crystal	symmetry	method	remark	result
LaAgSeTe	R3m	PET-MAD-S 1.6+D3(BJ) (machine-learned potential)	doubtful: it relaxed to a cell whose proportions differ from the given one's by over 8%	minimum optical phonon frequency ω_min at the Γ point (imaginary modes negative) 48.20 1/cm
BaAl2HfO6	P4/mmm	WC	doubtful: it includes the strain energy of another functional's geometry	formation energy -2.9 eV/atom